Formula, Symmetry, System, Theory, Remark, Result
YPt2Cu3, Imm2, -, DFT (r2SCAN), -, mean density of states in a window of roughly ±0.2 eV centred on E_F 0.228 states/eV per atom; free-carrier plasma energy averaged over all directions 3.678 eV; orientation-averaged ρλ product 23.09 10⁻¹⁶ Ω m²
Ti₃Pt₄, I4/mmm, -, WC, -, mean density of states in a window of roughly ±0.2 eV centred on E_F 0.753 states/eV per atom
CuGaAl2, Cmcm, -, DFT (PBEsol), -, mean density of states in a window of roughly ±0.2 eV centred on E_F 0.361 states/eV per atom; polycrystalline shear modulus in the Voigt-Reuss-Hill approximation 28.86 GPa; isotropic Young's modulus in the Voigt–Reuss–Hill (VRH) scheme 78.19 GPa; isotropic Poisson ratio (VRH) 0.355; longitudinal sound speed in the polycrystalline material 5.057 km s⁻¹; polycrystalline transverse sound velocity 2.400 km s⁻¹
Pd₂Ni, I4/mmm, uniaxial [001] strain of +3%, DFT (r2SCAN), -, "mean density of states in a window of roughly ±0.2 eV centred on E_F 0.935 states/eV per atom; average v_F 3.936 10⁵ m/s; spin polarisation in the vicinity of the Fermi level -69.15 %; maximum local spin moment 1.057 μB; strain energy 4.332 meV per atom; σ (uniaxial, tension positive) 3.086 GPa"
Hf₂W₃, R-3m, -, OFR2, -, mean density of states in a window of roughly ±0.2 eV centred on E_F 0.906 states/eV per atom
HfTaB4, P6/mmm, on the lattice of HfZrB4, mBEEF, -, mean density of states in a window of roughly ±0.2 eV centred on E_F 0.236 states/eV per atom
VCu, P2₁/m, -, DFT-LDA, -, mean density of states in a window of roughly ±0.2 eV centred on E_F 0.912 states/eV per atom
Cu2In, Cmcm, -, hybrid DFT (HSE06), -, mean density of states in a window of roughly ±0.2 eV centred on E_F 0.234 states/eV per atom
Ti2InC, P63/mmc, +2.4% biaxial strain in the (10-10) plane, r2SCAN+rVV10, -, mean density of states in a window of roughly ±0.2 eV centred on E_F 0.304 states/eV per atom
YPt₂NiB, P4/mmm, -, GAM, -, mean density of states in a window of roughly ±0.2 eV centred on E_F 0.645 states/eV per atom
Ba₂CuAuO₄, P4/mmm, "-3% equibiaxial strain in (100), other strain components zero", hybrid DFT (HSE06), -, "mean density of states in a window of roughly ±0.2 eV centred on E_F 0.202 states/eV per atom; maximum local spin moment 0.588 μB; strain energy 12.01 meV per atom; average in-plane normal stress (+ tensile, − compressive) -6.822 GPa"
Pd₂AgSn, P4/mmm, -, DFT (r2SCAN), -, mean density of states in a window of roughly ±0.2 eV centred on E_F 0.426 states/eV per atom; free-carrier plasma energy averaged over all directions 6.676 eV; unscreened plasma energy in the basal plane 7.064 eV; c-axis Drude plasma frequency 5.822 eV; orientation-averaged ρλ product 9.448 10⁻¹⁶ Ω m²; ρλ figure of merit for basal-plane transport 8.845 10⁻¹⁶ Ω m²
TiPt₅, Cmmm, -, BEEF-vdW, -, mean density of states in a window of roughly ±0.2 eV centred on E_F 0.856 states/eV per atom
A15 V₃Ge, Pm-3n, shear strain of +2.4% between the [001] and [110] directions, HSEsol, -, mean density of states in a window of roughly ±0.2 eV centred on E_F 0.900 states/eV per atom; strain energy -0.477 meV per atom; shear stress component 0.946 GPa
Zr2VFe3, R-3m, at 12 GPa, r2SCAN+rVV10, doubtful, mean density of states in a window of roughly ±0.2 eV centred on E_F 0.720 states/eV per atom; spin polarisation in the vicinity of the Fermi level 21.50 %; maximum local spin moment 2.050 μB
Sr₂CuZn, R3m, -, r2SCAN+D3(BJ), -, mean density of states in a window of roughly ±0.2 eV centred on E_F 0.662 states/eV per atom; average v_F 5.117 10⁵ m/s; polycrystalline shear modulus in the Voigt-Reuss-Hill approximation 9.41 GPa; isotropic Young's modulus in the Voigt–Reuss–Hill (VRH) scheme 25.01 GPa; stiffness matrix element C11 48.84 GPa; stiffness matrix element C12 25.24 GPa
AgCu₈, I4/mmm, -, optB88-vdW, "doubtful: the k-mesh, or the interpolation on it, may be too coarse", mean density of states in a window of roughly ±0.2 eV centred on E_F 0.290 states/eV per atom
VCrC, P3m1, -, AM05, -, mean density of states in a window of roughly ±0.2 eV centred on E_F 0.546 states/eV per atom; average v_F 3.580 10⁵ m/s
Sc₂Zr₂Cu, I4/mmm, at the lattice parameters of Sc₂Zr₂Ag, DFT (r2SCAN), -, mean density of states in a window of roughly ±0.2 eV centred on E_F 1.409 states/eV per atom; free-carrier plasma energy averaged over all directions 3.386 eV; unscreened plasma energy in the basal plane 3.620 eV; c-axis Drude plasma frequency 2.862 eV; orientation-averaged ρλ product 11.48 10⁻¹⁶ Ω m²; ρλ figure of merit for basal-plane transport 10.41 10⁻¹⁶ Ω m²
Gd₂MnNi₂, Immm, -, hybrid DFT (HSE06), doubtful: it relaxed to a cell whose proportions differ from the given one's by over 8%, mean density of states in a window of roughly ±0.2 eV centred on E_F 0.565 states/eV per atom; spin polarisation in the vicinity of the Fermi level 12.23 %; maximum local spin moment 7.381 μB
TaW3Mo4, Pmmm, -, DFT (PBEsol), doubtful, mean density of states in a window of roughly ±0.2 eV centred on E_F 0.507 states/eV per atom
BaCu₃B₂, P6/mmm, -, DFT (PBEsol), -, mean density of states in a window of roughly ±0.2 eV centred on E_F 0.378 states/eV per atom; polycrystalline shear modulus in the Voigt-Reuss-Hill approximation 71.62 GPa; isotropic Young's modulus in the Voigt–Reuss–Hill (VRH) scheme 181.7 GPa; stiffness matrix element C11 218.2 GPa; stiffness matrix element C12 74.66 GPa; stiffness matrix element C13 88.36 GPa
Ir₂Si, P-62m, -, optB86b-vdW, -, mean density of states in a window of roughly ±0.2 eV centred on E_F 0.863 states/eV per atom
Zn₃Al, C2/m, "+2% equibiaxial strain in (010), other strain components zero", r2SCAN+D4, -, "mean density of states in a window of roughly ±0.2 eV centred on E_F 0.279 states/eV per atom; average v_F 13.89 10⁵ m/s; average in-plane normal stress (+ tensile, − compressive) 3.997 GPa"
Cu2ZnPbO4, C2/m, on the lattice of Cu2ZnSnO4, r2SCAN-L, -, mean density of states in a window of roughly ±0.2 eV centred on E_F 0.270 states/eV per atom
211 MAX phase Ta₂AlC, -, ε_biax = -2% in the (11-20) plane, DFT-LDA, -, mean density of states in a window of roughly ±0.2 eV centred on E_F 0.326 states/eV per atom
Sc₃Pd₂Zn, P4/mmm, -, TM, -, mean density of states in a window of roughly ±0.2 eV centred on E_F 0.608 states/eV per atom
BaLuIn₂, P4/mmm, -, WC, -, mean density of states in a window of roughly ±0.2 eV centred on E_F 0.720 states/eV per atom; average v_F 4.548 10⁵ m/s
MoRu₃Ge₂, P4/mmm, -, hybrid DFT (HSE06), -, mean density of states in a window of roughly ±0.2 eV centred on E_F 0.381 states/eV per atom; polycrystalline shear modulus in the Voigt-Reuss-Hill approximation 102.0 GPa; isotropic Young's modulus in the Voigt–Reuss–Hill (VRH) scheme 272.9 GPa; stiffness matrix element C11 489.4 GPa; stiffness matrix element C12 140.2 GPa; stiffness matrix element C13 206.4 GPa
YNiSi2, Amm2, -, DFT (r2SCAN), -, mean density of states in a window of roughly ±0.2 eV centred on E_F 0.458 states/eV per atom; average v_F 3.701 10⁵ m/s
Hf₄BN₃, Pm-3m, -, AM05, -, mean density of states in a window of roughly ±0.2 eV centred on E_F 0.277 states/eV per atom
Mo₂RhCu, Pmmm, -, GAM, -, mean density of states in a window of roughly ±0.2 eV centred on E_F 0.736 states/eV per atom; average v_F 3.999 10⁵ m/s